First-principles data

ωB97M-V//ωB97X-D3(BJ) predicts that gaseous Ru(PH3) (name: (phosphine)ruthenium) (remark: a species has a lower, rearranged form) has a Ru 4d share of the orbital emptied by vertical ionization of 57 %, a Ru 5s share of the orbital emptied by vertical ionization of 34 %, a P 3p share of the orbital emptied by vertical ionization of 7 % and a root-mean-square radius of the orbital emptied by vertical ionization of 1.6 Å. harmonic transition-state theory on rev-vdW-DF2 predicts that AlHI* → AlI* + H* on Al/Ni-terminated NiAl(110) (remark: this method missed its lab check on barriers) has a log10 of the forward rate constant in s⁻¹ (200 °C) of 12.7, a log10 of the forward rate constant in s⁻¹ (300 °C) of 12.8, a log10 of the forward rate constant in s⁻¹ (400 °C) of 12.9 and a log10 of the backward rate constant in s⁻¹ (300 °C, per site at unit coverages) of 11.3. scalar-relativistic ωB97M-V predicts that the V + Rb system (two neutral atoms in free space) (most stable electronic state found within the spin-unrestricted approach) (remark: unlike r2SCAN's) has a net number of unpaired spins (2 Å apart) of 4, a net number of unpaired spins (2.2 Å apart) of 4 and a net number of unpaired spins (2.4 Å apart) of 4. DFT-r2SCAN gives an interstitial O₂ molecule in amorphous In-Ga-Zn oxide (In:Ga:Zn = 1:4:1) (at the edge of a void, where it stays an S = 1 O₂ molecule at net charge 0, neither O attached to a metal atom) (remark: a learned potential made the glass; not checked against measurements, and a related check on crystals missed; one site in one model) an effective correlation energy U of -0.05 eV. ωB97M-V/SMD//B3LYP-D4 predicts that the second intermediate in the aqueous cleavage of the Ge-H bond of GeH(SiH3)F-H (a cluster model of SiGe) by OH⁻ (3 further explicit waters, etchant at 1 mol/L, associative path; at this point: with the bond broken and a new group on the center) has an intrinsic atomic orbital charge on the central Ge of 1.05 e, an intrinsic atomic orbital charge on the leaving H of -0.53 e and a Ge-O Wiberg bond order (new bond) of 0.84. transition-state theory on rev-vdW-DF2//r²SCAN+rVV10 predicts that CF3C2H4SH adsorbed on a-Al₂O₃ with an OH site density of 7.2 sites/nm² (lateral cell area 1.11 nm², under 10 Pa of gas) (remark: not checked against measurements; one patch of a glass that a learned potential made; the slab has a lower form) has a log10 of the equilibrium fractional coverage by the intact molecule, ignoring reactions (250 °C) of -6.7. ωB97M-V/SMD//B3LYP-D4 gives H₂O₂-mediated oxidation of the SiGe model compound Ge(SiH₃)₂F–H at the Ge–H bond in water (reactants plus 3 explicit H2O, etchant conc. 1 M, multistep oxidative route) (remark: this method missed its lab check) a Gibbs energy of the reactant complex relative to the separated reactants (25 °C) of 21.2 kJ/mol, a Gibbs energy of the first transition state relative to the separated reactants (Ge-O forms and 2 H transfers, 25 °C) of 68.9 kJ/mol, a Gibbs energy of the intermediate relative to the separated reactants (adduct, 25 °C) of 65.3 kJ/mol and a Gibbs energy of the product complex relative to the separated reactants (25 °C) of -355.6 kJ/mol. r²SCAN+rVV10 gives the band of the rock of CH3 bonded to N (mixed with the rock of CH3 bonded to C; the lower in wavenumber of 2 such; 6 modes per cell) at the reacting site after the step Si-H* + Hf(NEtMe)4 → Si-Hf(NEtMe)3* + HNEtMe on Si(111), with one H on each top Si atom (1.2 nm² cell) (remark: the product may have lower forms) a share of the named motion in the band of 51 %. r²SCAN+rVV10//rev-vdW-DF2 gives C5H4Et adsorbed on Rh(211) (surface cell area 1.78 nm²) (remark: not checked against measurements; a forced packing, past saturation; the slab's lower magnetic state isn't used) a mean formation energy per adsorbate (3.9 per nm², against CH4(g) and H2(g)) of 6.49 eV. PBE0-D3(BJ)/SMD//B3LYP-D4 with 12 explicit outer waters predicts that [Ru(H₂O)₆]³⁺ + C₂H₃N₃ ⇌ [Ru(C₂H₃N₃)(H₂O)₅]³⁺ + H₂O in water (ligand, in any protonation state: 1,2,4-triazole) (remark: the same calculation in ωB97M-V/SMD missed its lab check; the method's mean absolute error on like measurements is 2.2 log units) has a log10 of the binding constant at 25 °C of 6.8. B3LYP-D4/C-PCM gives the second reaction intermediate (IM2) in the aqueous-phase Ge–O scission of the GeO₂ model cluster Ge(OGeH₃)(OH)₂-OGeH₃ by HF (3 further explicit waters, etchant at 1 mol/L, associative path; at this point: adduct) a Ge-O distance (bond to the leaving group) of 1.946 Å, a Ge-F distance (new bond) of 1.864 Å and an angle between the new bond and the bond to the leaving group of 179 degrees. DFT-PBEsol gives the band of the Si-O stretch of OH bonded to Si (mixed with the bend of OH bonded to Si; one mode per cell) at the reacting site after the step O-H* + Si(nPr)Cl3 → O-Si(nPr)Cl2* + HCl on a-SiO₂ terminated by OH at an areal density of 4.1 nm⁻² (cell area 1.5 nm²) (remark: not checked against measurements; one small patch, and a learned potential made the glass; the product may have lower forms; rough, from few k-points) an infrared intensity (per cell, summed over both in-plane directions) of 350 km/mol. transition-state theory on r²SCAN+rVV10 gives the reaction Si-C + HF → Si-F + H-C of one molecule with one Si-C bond in amorphous organosilicate dielectric (SiCOH) with a CH₂ bridge fraction of 0.25 (model composition Si₃₂C₁₆O₄₈H₃₂) (one site picked for a low-lying TS, d(Si–C) = 1.86 Å, attacked Si bound to 2 O + 2 C, leaving C to 2 H + 2 Si, ∠Si–C–X = 105°, 106°, 126°) (remark: not checked against measurements; the glass is a bond-switching model; may be several orders of magnitude too high; no tunnelling or back reaction) a log10 of the rate constant in s⁻¹ (once the molecule is beside the bond, 25 °C) of -13.3 and a log10 of the rate per bond in s⁻¹ (in equilibrium with the gas at 1 bar, 25 °C) of -13.7. DFT-r2SCAN gives one fluorine atom introduced into the amorphous W₂N structure (in one cell, at the highest saddle of the easiest endless path, with nearby atoms W 2.06, W 2.08, W 2.26, W 2.51 Å away, without zero-point energy) (remark: not checked against measurements; a cell of the glass isn't fully settled; a most stable site has a host atom moved to another place, and a lower one may have been missed; for H in metallic glasses such barriers are mostly above the measured ones; a learned potential made the glass) an activation energy of diffusion of 2.78 eV. rev-vdW-DF2//r²SCAN+rVV10 predicts that HNMe2 adsorbed on Si0.5Ge0.5(100)-(2×1), with one H on each dimer atom (molecular adsorbate, areal density 0.82 nm⁻²) (remark: not checked against measurements; one random arrangement of the alloy) has an adsorption energy (negative if bound) of -0.31 eV. DFT-r2SCAN gives an In atom (bonded to 6 O; to 5 O without the defect; 2.72 Å from the defect) at interstitial H (charge -1; as a hydroxyl; nearest metals Zn at 2.4 Å, Ga at 2.6 Å, In at 2.6 Å, In at 2.7 Å and Ga at 2.9 Å) in a-InGaZnO₄ (low density, 5.24 g/cc) (remark: such values missed their lab check, which had only other elements; a learned potential made the glass; metals trap two of the electrons, and in HSE06 such forms are almost never as stable as charge +1) a quadrupole coupling C_Q of ¹¹⁵In of 178 MHz and a field-gradient asymmetry η of 0.14. PBEsol on r²SCAN geometries predicts that Ag on Pt's site at the coherent twin boundary on (111) in Pt (space group Fm-3m) (remark: not checked against measurements) has a segregation energy (on the site nearest the fault plane, negative if bound) of -0.019 eV and a segregation energy (on the lowest site near the fault, negative if bound) of -0.038 eV. r²SCAN-D4//ωB97X-D3(BJ) gives gaseous TiHF2⁻ (triplet, anion of: difluorohydridotitanium) (remark: the singlet is spin-contaminated, so the true gap may differ much) an electronic energy of the singlet relative to the triplet of 0.08 eV. rev-vdW-DF2 gives Sn on Mo's site in free-standing monolayer 2H-MoS2 (remark: such values missed their lab check) a transition level above valence band (-1/-2) of 1.79 eV, a transition level below conduction band (-1/-2) of -0.07 eV and a transition level relative to the vacuum level (-1/-2) of -4.37 eV. r²SCAN+rVV10 gives a 5-atom Co cluster on bare GaN(10-10) (lowest flat-lying form) (remark: its magnetic state differs between methods) a shortest Co-Co distance within the cluster of 2.12 Å, a shortest distance to a surface N atom of 1.90 Å, a net Bader charge on the cluster of 1.01 e, a net Hirshfeld spin moment on the cluster of 10.9 μB and an adhesion energy against the free cluster frozen in this shape (positive if bound) of 9.05 eV. ωB97M-V//ωB97X-D3(BJ) gives the gas-phase dissociative electron attachment e⁻ + GaMe2F → GaMe2 + F⁻ (remark: not checked against measurements) a thermochemical threshold energy at 0 K of 2.48 eV. DFT-r2SCAN predicts that iridium (Ir) (space group #225) (under [100] uniaxial compressive stress) has a true compressive stress (at 0.8% compressive strain) of 3.97 GPa, a true compressive stress (at 2% compressive strain) of 10.2 GPa, a true compressive stress (at 4% compressive strain) of 20.7 GPa, a true compressive stress (at 6% compressive strain) of 31.1 GPa and a true compressive stress (at 8% compressive strain) of 40.7 GPa. B2GP-PLYP-D3(BJ)//ωB97X-D3(BJ) predicts that the gas-phase dissociative ionization e⁻ + GeMe(NMe2) → Ge(NMe2) + CH3⁺ + 2 e⁻ (remark: not checked against measurements) has a thermochemical threshold energy at 0 K of 12.43 eV. r²SCAN+rVV10 gives NH₂ on clean Ta-terminated θ-TaN(0001) (molecular adsorbate, areal density 1.12 nm⁻²) (remark: the program warned about an electronic state; the surface is metastable, as it has a lower form; at best metastable, as a reacted form is lower in r2SCAN+rVV10) a deformation energy of the surface of 0.07 eV, a deformation energy of the adsorbate of 0.01 eV, an interaction energy of the deformed adsorbate and surface of -4.67 eV, a nonlocal dispersion term of the adsorption energy of -0.19 eV, a zero-point energy change on adsorption of 0.13 eV and a highest harmonic wavenumber of the adsorbate of 3237 cm-1. DFT-HSE06 predicts that F_C in cubic diamond (carbon) (total magnetization (μB): 0 for q = +1, 1 for q = 0) (remark: such energies were too low in their lab check) has a vertical emission energy if radiative (electron capture at charge +1) of 3.80 eV, a vertical photoionization energy (electron release from charge 0) of 4.20 eV, a vertical emission energy if radiative (hole capture at charge 0) of 1.09 eV and a vertical photoionization energy (hole release from charge +1) of 1.50 eV. harmonic transition-state theory on optB88-vdW//rev-vdW-DF2 predicts that the reaction Mo(NH)* → Mo* + NH* on Mo/N-terminated β-Mo2N(001) (remark: the same calculation in rev-vdW-DF2 missed its lab check on barriers; the saddle has no imaginary mode on a rigid slab; the barrier may be too low, as DFT didn't follow the whole path) has a log10 of the backward rate constant in s⁻¹ (300 °C, per site at unit coverages) of 5.0. DFT-r2SCAN predicts that a Ga atom (bonded to 5 O; 3.08 Å from the defect) at an O vacancy holding one H (charge -1; as H on metal; the missing O was bonded to 2 In and 1 Ga; nearest metals Ga at 1.5 Å, In at 2.0 Å, In at 2.4 Å, Ga at 3.0 Å and Ga at 3.4 Å) in amorphous In-Ga mixed oxide with a molar In-to-Ga ratio of 1:2 (remark: not checked against measurements; a learned potential made the glass; metals trap two of the electrons, and in HSE06 such forms are almost never as stable as charge +1; without the cell's charged background, about 0.2 eV higher per unit of positive charge; with the core hole its sign may differ) has an initial-state Ga 1s binding-energy shift (relative to its element's mean in the defect-free film) of 0.14 eV and an initial-state Ga 1s binding-energy shift (relative to the same atom without the defect) of -0.02 eV. r²SCAN+rVV10 gives Ruᵢ in ordered InAs₀.₂₅P₀.₇₅ (space group #215) (atomically ordered alloy) (remark: the spin is unsure; a lower state may be missing) a unpaired electrons (charge +2) of 0.0, a unpaired electrons (charge +1) of 3, a unpaired electrons (charge 0) of 2, a local moment on the Ru atom (charge +1, in its PAW sphere) of 1.86 μB and a local moment on the Ru atom (charge 0, in its PAW sphere) of 1.34 μB. DFT-r2SCAN predicts that vacancy-mediated Ni diffusion on the Cu sublattice in fcc copper (path: the lowest for long-range travel) (remark: a rival form or path lies close; the same calculation in PBEsol missed its lab check) has a lowest principal value of the saddle's elastic dipole less the ground state's orientation average (positive if it expands the crystal) of -0.4 eV, a middle principal value of the saddle's elastic dipole less the ground state's orientation average (positive if it expands the crystal) of -0.4 eV and a highest principal value of the saddle's elastic dipole less the ground state's orientation average (positive if it expands the crystal) of 6.0 eV. rev-vdW-DF2 gives CHCHCC_ads on molybdenum (110) a shortest bond from adsorbate C to surface Mo of 2.05 Å, a longest C-C bond length within the adsorbate of 1.45 Å and a longest C-H bond length within the adsorbate of 1.13 Å. r²SCAN+rVV10//rev-vdW-DF2 predicts that the surface reaction cyclo[CH(SiI₂)CHCHCHCH](ads) → Cp(ads) + SiI₂(ads) on δ-Ni₂Si(100) with Ni termination (b < a < c setting) (remark: not checked against measurements; a bond is so stretched that an adsorbate may be little more than its pieces) has a reaction energy (each species adsorbed separately) of 0.26 eV. DFT-r2SCAN predicts that an O atom (bonded to 4 In; 3.17 Å from the defect) at an O vacancy (charge 0; the missing O was bonded to 2 In, 1 Ga and 1 Zn; nearest metals In at 1.4 Å, Ga at 1.7 Å, Zn at 2.5 Å, In at 2.5 Å and In at 3.7 Å) in amorphous phase of In-Ga-Zn-O with 3:1:1 cation stoichiometry (remark: not checked against measurements; a learned potential made the glass; with the core hole its sign may differ) has an initial-state O 1s binding-energy shift (relative to its element's mean in the defect-free film) of -0.22 eV and an initial-state O 1s binding-energy shift (relative to the same atom without the defect) of -0.04 eV.